First-principles data

Formula & Symmetry & Theory & Heat of formation [eV atom⁻¹] \\
\hline
Al2TeS & P4/mmm & PBEsol & -0.30 \\